crystal; space group; system; theory; remark; result
In2NaCsBr4; P2/m, no. 10; -; PBEsol; -; electron effective mass 0.41 electron masses
MgTe; R-3m, no. 166; -; r²SCAN+D3(BJ); without LO-TO splitting; highest zone-center phonon 261 cm⁻¹
WTiN; Imma, no. 74; -; optB88-vdW; -; density of states within about 0.2 eV of the Fermi level 0.516 states/eV per atom
BaSr3S4; Cmmm; -; PET-OMat-S+D3(BJ) (machine-learned potential); without LO-TO splitting; highest zone-center phonon 254 cm⁻¹
PdFr2H6; Fm-3m, no. 225; -; PBEsol; without LO-TO splitting; highest zone-center phonon 1943 cm⁻¹
AlInLi2Se2S2; C2, no. 5; -; LDA; -; energy of mixing from Li2InAlSe4 and Li2InAlS4 in the I-4 structure 3.049 meV/atom
Au4MnHf; P4/mmm, no. 123; at 4 GPa; PBEsol; -; lowest optical phonon at the zone centre (negative if imaginary) 61.56 cm⁻¹
BaAgGa3; I4mm; -; HSE06; -; bulk modulus 49 GPa
RuTa3; Fm-3m, no. 225; in the Ta3Nb lattice; r²SCAN; -; "density of states within about 0.2 eV of the Fermi level 0.692 states/eV per atom; mean Fermi velocity 4.585 10⁵ m/s; Drude plasma energy (mean over directions) 5.287 eV; resistivity times mean free path, ρλ (mean over directions) 11.10 10⁻¹⁶ Ω m²"
Cu2Eu2SiGe; P-6m2, no. 187; -; HISS; doubtful: it relaxed to a cell whose proportions differ from the given one's by over 8%; lowest optical phonon at the zone centre (negative if imaginary) 68.28 cm⁻¹
Ruddlesden-Popper Ba2ZrO4; I4/mmm; +1% uniaxial strain along [100]; r²SCAN; -; "energy relative to the unstrained cell 0.912 meV/atom; uniaxial stress, positive in tension 1.902 GPa"
Nb2Cr3Co; R-3m; -; AM05; doubtful: it includes the strain energy of another functional's geometry; formation energy -0.06 eV per atom